First-principles data

Crystal	Space group	Case	Functional	Remark	Result
Ni<sub>3</sub>Rb<sub>2</sub>S<sub>4</sub>	Fmmm	-0.75% [010] uniaxial strain	PBEsol	-	strain energy 0.248 meV/atom; uniaxial stress (tension positive) -0.457 GPa
As<sub>4</sub>GaIn<sub>3</sub>	Pmm2	+1% equibiaxial strain in (001)	PBEsol	-	strain energy 1.115 meV/atom; direction-averaged in-plane stress σ<sub>ip</sub> (positive for tension) 0.716 GPa
LiPt4Au2Cd	Pmmm	-1.2% biaxial strain in the (001) plane	PET-MAD-S 1.6 (machine-learned potential)	-	strain energy 2.051 meV/atom; direction-averaged in-plane stress σ<sub>ip</sub> (positive for tension) -1.726 GPa
MgO<sub>2</sub>Zn	P3m1	ε = +1.6% along [0001], all other strain components zero	rigid-ion Morse (force field)	-	strain energy 1.422 meV/atom; uniaxial stress (tension positive) 2.397 GPa
ordered Hg₀.₅Zn₀.₅Se₀.₂₅S₀.₂₅Te₀.₅	P3m1, trigonal	+1.5% uniaxial deformation along [0001]	PBEsol	-	strain energy 1.460 meV/atom; uniaxial stress (tension positive) 1.195 GPa
zinc-blende AsGa	-	-1.5% [111] uniaxial strain	PBE	-	strain energy 2.124 meV/atom; uniaxial stress (tension positive) -1.808 GPa
C<sub>2</sub>Si<sub>9</sub>Sn	Cm	ε = -3% along [010], all other strain components zero	LDA	doubtful	strain energy 9.051 meV/atom
In4AlGaSe3S3	Cm	-2% biaxial strain in the (001) plane	SevenNet-l3i5+D3(BJ) (machine-learned potential)	doubtful: it relaxed to a cell whose proportions differ from the given one's by over 8%	strain energy 4.659 meV/atom; direction-averaged in-plane stress σ<sub>ip</sub> (positive for tension) -1.659 GPa
Al<sub>2</sub>Mg<sub>3</sub>O<sub>6</sub>	R3m	-1.6% equibiaxial strain in (0001)	PBEsol	-	strain energy 5.744 meV/atom; direction-averaged in-plane stress σ<sub>ip</sub> (positive for tension) -5.473 GPa
α-quartz O<sub>2</sub>Si	P3<sub>2</sub>21	-1.2% equibiaxial strain in (0001)	non-SCC DFTB (tight binding)	-	strain energy 0.847 meV/atom; direction-averaged in-plane stress σ<sub>ip</sub> (positive for tension) -0.952 GPa
Ag<sub>5</sub>In<sub>4</sub>Sn	Cm	+2% biaxial strain in (010), no Poisson relaxation	r2SCAN	doubtful	strain energy 6.696 meV/atom
CrO<sub>4</sub>Ta	I4<sub>1</sub>md	+0.8% equibiaxial strain in (110)	CHGNet 0.3.0 (machine-learned potential)	-	strain energy 0.882 meV/atom; direction-averaged in-plane stress σ<sub>ip</sub> (positive for tension) 1.517 GPa
3C-CSi	F-43m	-1.5% [001] uniaxial strain	MEAM (force field)	-	strain energy 2.311 meV/atom; uniaxial stress (tension positive) -4.736 GPa
SiGe	P21/m	-1% biaxial strain in the (001) plane	Tersoff (force field)	-	strain energy 2.577 meV/atom; direction-averaged in-plane stress σ<sub>ip</sub> (positive for tension) -1.969 GPa
Cd<sub>6</sub>Se<sub>5</sub>Te	Cm	+1.6% equibiaxial strain in (100)	bond-order (force field)	-	strain energy 3.389 meV/atom; direction-averaged in-plane stress σ<sub>ip</sub> (positive for tension) 1.185 GPa
AsCa<sub>3</sub>Sb	Pm-3m	-2.4% [110] uniaxial strain	PET-OMat-S (machine-learned potential)	-	strain energy 2.634 meV/atom; uniaxial stress (tension positive) -1.085 GPa
Pb2SSe	R-3m	+0.75% biaxial strain in the (0001) plane	PET-MAD-S 1.6 (machine-learned potential)	-	strain energy 0.633 meV/atom; direction-averaged in-plane stress σ<sub>ip</sub> (positive for tension) 0.475 GPa
CuI	-	sheet, ΔL/L<sub>0</sub> = +3% along the in-plane direction orthogonal to a shortest lattice vector, other dimensions clamped	PBE	-	strain energy 2.817 meV/atom; uniaxial stress as force per unit width (positive for tension) 0.796 N/m
Co<sub>2</sub>Fe<sub>5</sub>Ni<sub>2</sub>Pd	P4/mmm	-0.75% [001] uniaxial strain	PBE	doubtful	strain energy 0.174 meV/atom
MgGeN2	R3m	-1.6% biaxial strain in the (0001) plane	MACE-MPA-0+D3(BJ) (machine-learned potential)	-	strain energy 6.106 meV/atom; direction-averaged in-plane stress σ<sub>ip</sub> (positive for tension) -5.125 GPa
In<sub>2</sub>N<sub>5</sub>Sc<sub>2</sub>Y	Imm2	-2% equibiaxial strain in (001)	MACE-MPA-0 (machine-learned potential)	-	strain energy 13.03 meV/atom; direction-averaged in-plane stress σ<sub>ip</sub> (positive for tension) -8.318 GPa
ordered MoS₀.₅Se₀.₅Te	P3m1, trigonal	(0001)-plane biaxial strain: -1%	rev-vdW-DF2	-	strain energy 2.677 meV/atom; direction-averaged in-plane stress σ<sub>ip</sub> (positive for tension) -1.939 GPa
MoN<sub>2</sub>V	P-6m2	-1% equibiaxial strain in (0001)	PET-OMAD-S (machine-learned potential)	-	strain energy 3.682 meV/atom; direction-averaged in-plane stress σ<sub>ip</sub> (positive for tension) -6.651 GPa
GePtRuSi	P2<sub>1</sub>	-2.25% biaxial strain in (010), no Poisson relaxation	MACE-MPA-0+D3(BJ) (machine-learned potential)	-	strain energy 25.14 meV/atom; direction-averaged in-plane stress σ<sub>ip</sub> (positive for tension) -14.24 GPa